Calculated properties

* gas-phase dissociation WO2(OtBu)2⁺ → WO(OtBu)2⁺ + O: ωB97M-V//ωB97X-D3(BJ) (remark: not checked against measurements) fragmentation energy at 0 K 4.11 eV
* 4H-silicon carbide, Nb-for-Si substitution ($\mathrm{Nb_{Si}}$), neutral defect with 1 unpaired electron, at the Si k site of the 4H polytype: DFT (r2SCAN) (remark: rough, as its electronic state depends on the k-points) nearest-neighbor Nb–C distance 2.03 Å, niobium–carbon separation for the 2nd to 3rd closest neighbouring carbon atoms 2.06 Å, 4th shortest Nb–C interatomic distance 2.12 Å
* hydroxylated hexagonal La$_{2}$O$_{3}$(0001) (10.0 OH/nm²), Cl atom (bonded to Hf, and to La of the surface) of intact adsorbed HfCl4, θ = 0.83 nm⁻²: r2SCAN+rVV10 (remark: one of several forms of this termination; the surface is metastable, as it has a lower form; a bond of the surface opens) interatomic distance between bonded Cl and Hf atoms 2.50 Å, r(Cl_ads–La_surf) 3.13 Å, vertical distance above the highest heavy atom of the adsorbate-free surface 1.2 Å
* antimonselite (antimony triselenide), interstitial Ar atom ($\mathrm{Ar_{i}}$), chemical potentials referenced to the elemental phases: rev-vdW-DF2 with HSE06 band edges (remark: a lower state may be missing; not converged with the cell's size; not checked against measurements) energy of defect formation with the Fermi level at the gap centre 1.62 eV, ground-state defect charge for E$_{F}$ − E$_{V}$ = E$_{g}$/2 0.00 e
* zircon-type hafnium silicate, La–Si defect pair ($\mathrm{La_{Hf}}$–$\mathrm{Si_{Hf}}$), charge -2, spin 1/2, about C1 symmetry, nucleus: O with 2 Si at 1.64 to 1.71 Å and 1 La at 2.46 Å, 1.71 Å from the atom with the most spin: DD-PBE0 on HSE06 geometries ¹⁷O isotropic hyperfine coupling constant -59.4 MHz, A$_{dip}$(¹⁷O) (A∥ = A$_{iso}$ + 2A_dip) -5.94 MHz, ¹⁷O quadrupole coupling constant -6.07 MHz, local spin population from Voronoi analysis 0.038 electrons
* pristine Ru(0001), C atom (bonded to H, 2 C and Ru; one of 3 alike) of intact adsorbed (2,4-dimethylpentadienyl)(ethylcyclopentadienyl)ruthenium, θ = 0.99 nm⁻²: PBEsol ΔSCF on r2SCAN+rVV10 geometries (remark: not checked against measurements; partly dissociated, with a bond stretched by over 18%) core-level C 1s binding-energy shift (relative to C bonded to H, 2 C and Ru in gaseous Ru(EtCp)(dmpd), a mean over 3 such atoms, after adding the adsorbate-free surface's work function) -0.15 eV
* reaction AlH3(N(CH3)3)* → AlH3* + N(CH3)3* on Al-terminated θ-CuAl2(001) precovered with 6.2 I per nm², 1.46 nm² surface supercell: harmonic transition-state theory on r2SCAN+rVV10//rev-vdW-DF2 (remark: the same calculation in rev-vdW-DF2 missed its lab check on clean surfaces' barriers; the surface itself rearranges; any barrier to entering the layer is left out; no saddle, and the path may rise further; may be too fast, as any rise to the separated fragments isn't counted) decadic logarithm of the reactive sticking coefficient at 300 °C in the absence of blocking by the layer -1.3
* alpha-AlF$_{3}$ (01-12), 6-fold coordinated site, ligand transfer F* + Ga(CH3)3 → CH3* + GaF(CH3)2, which hands CH3 to a top Al atom (originally bonded to 6 F), surface unit cell of 1.92 nm²: rev-vdW-DF2//r2SCAN+rVV10 (remark: r2SCAN+rVV10 missed its lab check on barriers; a higher saddle may lie on the way; the barrier may be largely the molecule's release from another site; the saddle may be that of another motion) energy barrier from the adsorbed state 1.28 eV, E$_{TS}$ relative to the separated reactants 0.08 eV, reverse barrier from the adsorbed products 1.45 eV
* gaseous C5F10O, name: perfluoro(3-methyl-2-butanone): binary-encounter-Bethe (BEB) theory on G0W0 levels//ωB97X-D3(BJ) (remark: not checked against measurements) electron-impact ionisation rate coefficient for Maxwellian electrons at kT = 2 eV 4.2e-17 m³/s, electron-impact ionisation rate coefficient for Maxwellian electrons at kT = 3 eV 6.9e-16 m³/s, electron-impact ionisation rate coefficient for Maxwellian electrons at kT = 5 eV 8.3e-15 m³/s, electron-impact ionisation rate coefficient for Maxwellian electrons at kT = 10 eV 7.2e-14 m³/s
* cubic CoSi$_{2}$ (cobalt disilicide) (Fm-3m, cubic), interstitial F atom ($\mathrm{F_{i}}$), ground-state interstitial configuration, 2 Si nearest neighbours of F, Co host atoms displaced from ideal positions: DFT (r2SCAN) lowest of the three local vibrational mode energies of F (host atoms fixed) 26 meV, energy quantum of the second-highest of the three localised fluorine vibrations with the host held fixed 26 meV, highest vibrational mode energy ħω of F (host atoms fixed) 38 meV
* Mo(110) surface with θ_O = 0.5 ML in threefold hollow sites and (2×1) order, one impact of a neutral 35 eV Ar atom, along the surface normal, aimed 0.1 Å off the outermost atom (O), line of flight 0.10 Å from O located 1.1 Å above the top and 1.65 Å from Mo at the top, substrate at 0 K: r2SCAN molecular dynamics (remark: one trajectory, not a mean) Ar projectile depth at deepest penetration (from the topmost host atom, positive downward) -1.35 Å, projectile–Mo distance of closest approach 2.29 Å, projectile–O distance of closest approach 1.37 Å, maximum recoil energy E$_{r}$,max of Mo slab atoms 11.24 eV, maximum recoil energy E$_{r}$,max of O slab atoms 21.45 eV
* the reaction Ti(N(CH3)2)3(Cp)* → Ti(N(CH3)2)3* + (Cp)* on N/Ti-terminated TiN(100): harmonic transition-state theory on optB88-vdW//rev-vdW-DF2 (remark: the same calculation in rev-vdW-DF2 missed its lab check on barriers; the saddle is mainly another motion than the bond's breaking) decadic logarithm of the forward rate coefficient in s⁻¹ at 200 °C 7.6, decadic logarithm of the forward rate coefficient in s⁻¹ at 300 °C 8.7, decadic logarithm of the forward rate coefficient in s⁻¹ at 400 °C 9.4, log10(k$_{rev}$/s⁻¹) at 300 °C, per site at unit coverages -5.0, log10 γ at 300 °C, γ = reaction probability per gas-surface collision -1.9
* adsorbed B$_{2}$H$_{6}$ on a bare monoclinic HfO$_{2}$ (001) surface, coverage 0.95 per nm², reacted: split into BH2 (on Hf and O) and BH4 (on Hf), 2 B-H bonds opened: HSE06-D3//r2SCAN+rVV10 (remark: not checked against measurements; the surface is metastable, as it has a lower form; other products may be lower) E$_{ads}$ for reactive adsorption from the gas phase (negative if exothermic) -2.62 eV
* amorphous In2O3, In atom (bonded to 6 O; 3.55 Å from the defect) at interstitial H (charge -1; as H on metal; nearest metals In at 1.9 Å, In at 2.0 Å, In at 2.9 Å, In at 3.3 Å and In at 3.4 Å): HSE06 on r2SCAN geometries (remark: such values missed their lab check, which had only other elements; a learned potential made the glass; the structure isn't a minimum in HSE06; usually not the lowest form at this charge) C_Q(¹¹⁵In) 142 MHz
* pristine W(110), Si atom (in Cl3Si; bonded to 3 Cl, and to 3 W of the surface) of the adsorbed product of the step SiCl4 → SiCl3* + Cl*, θ = 0.88 nm⁻²: PBEsol ΔSCF on r2SCAN+rVV10 geometries (remark: its lab check passed, but had no case like this; the product may have lower forms) Si 2p3/2 BE (vs. E$_{F}$, one-point calibration to experiment) 101.29 eV
* a-In–Ga–Zn–O with cation ratio In:Ga:Zn = 1:2:1, Ga atom (bonded to 4 O; 2.81 Å from the defect) at an O vacancy with one H 3.9 Å away (charge -1; as H on metal; the missing O was bonded to 1 In and 2 Ga; the metals nearest to the vacant site are In at 1.4 Å, Ga at 1.7 Å, Zn at 2.2 Å, Ga at 2.8 Å and Zn at 3.6 Å): LAK on r2SCAN geometries (remark: such values missed their lab check; a learned potential made the glass; metals trap two of the electrons, and in HSE06 such forms are almost never as stable as charge +1) ⁷¹Ga quadrupole coupling constant (C_Q) 26.3 MHz
* C_Si associated with H near the interface of SiO$_{2}$ on 4H-SiC(11-20), Δz = 6.8 Å into 4H-SiC from interface 1: hybrid DFT (HSE06) (remark: one site in one model) spin-only total magnetic moment of the supercell, charge state 0 1 μB, largest atomic Hirshfeld spin population, on C, charge state 0 0.42 μB
* amorphous indium zinc oxide with an atomic In:Zn ratio of 1:3, O atom (bonded to 2 In and 2 Zn at 1.93 to 2.24 Å), pristine, quenched model 6: HSE06 on r2SCAN geometries (remark: such values missed their lab check; a learned potential made the glass) ¹⁷O NMR quadrupolar coupling parameter C_Q 1.13 MHz
* reaction Co(iPr-amd)2* → Co(iPr-amd)* + iPr-amd* on Co/Si-terminated CoSi(100) precovered with 5.1 Cl per nm², 1.56 nm² cell, iPr-amd: N,N'-diisopropylacetamidinate: harmonic transition-state theory on rev-vdW-DF2 (remark: this method missed its lab check on clean surfaces' barriers; the surface itself rearranges; the layer rearranges into a higher form than its reference, and a lower one may exist; a lower path may have been missed; no saddle was found on the path; may be too fast, as any rise to the separated fragments isn't counted) decadic logarithm of the reactive sticking coefficient at 300 °C in the absence of blocking by the layer -10.7
* surface step NiCl$_{2}$* → NiCl* + Cl* on the Ni termination of δ-Ni$_{2}$Si(100) (cell axes b < a < c) covered beforehand with 7.6 CH$_{3}$ per nm², 1.05 nm² surface supercell: r2SCAN+rVV10//rev-vdW-DF2 (remark: the same calculation in rev-vdW-DF2 missed its lab check on clean surfaces' barriers; the saddle has no imaginary mode on a rigid slab; the layer rearranges into a higher form than its reference, and a lower one may exist; the search may have missed a lower arrangement of the layer) activation energy from the adsorbed reactant 0.26 eV, E$_{TS}$ relative to the gas-phase reactant -1.07 eV, change in apparent activation energy relative to the clean surface, both measured from the gas phase 2.40 eV
* a-In–Ga–Zn–O with cation ratio In:Ga:Zn = 5:1:3, O atom (bonded to 3 In; 3.26 Å from the defect) at interstitial H (charge -1; as H on metal; nearest metals In at 1.8 Å, In at 1.9 Å, Zn at 2.7 Å, Zn at 3.4 Å and In at 3.4 Å): HSE06 on r2SCAN geometries (remark: such values missed their lab check; a learned potential made the glass; usually not the lowest form at this charge; includes a lasting rearrangement of the glass) ¹⁷O NMR quadrupolar coupling parameter C_Q 5.30 MHz
* amorphous In-Ga-Zn oxide (In:Ga:Zn = 3:2:1), O atom (bonded to 1 In, 1 Ga and 2 Zn at 1.90 to 2.18 Å), defect-free, quenched sample 7: HSE06 on r2SCAN geometries (remark: such values missed their lab check; a learned potential made the glass) ¹⁷O NMR quadrupolar coupling parameter C_Q 1.71 MHz
* clean monoclinic ZrO$_{2}$(-111), reaction InMe3 → InMe2* + Me* (dissociative adsorption), 1.33 nm² surface cell: HSE06-D3(BJ)//r2SCAN+rVV10 (remark: not checked against measurements) adsorption energy E$_{ads}$ of the reactant (negative = exothermic) -1.62 eV, reaction energy ΔE$_{r}$ with respect to the isolated reactants -1.44 eV, ΔE from the isolated reactants to the product at the lowest-energy site found -1.43 eV
* amorphous In-Zn oxide (In:Zn = 2:1), O atom (neighbours In at 2.05 Å (which has 5 O), In at 2.13 Å (4 O), In at 2.19 Å (5 O); 3.24 Å from the defect) at an O vacancy (charge 0; the missing O was bonded to 3 In and 1 Zn; nearest metals In at 2.0 Å, In at 2.1 Å, In at 2.5 Å, Zn at 2.8 Å and In at 3.0 Å): DFT (r2SCAN) (remark: not checked against measurements; a learned potential made the glass; it may ionize in a larger cell; with the core hole its sign may differ) O 1s BE shift (initial state only) vs. mean O BE of the defect-free film -0.04 eV, change in the atom's initial-state O 1s binding energy on introducing the defect -0.57 eV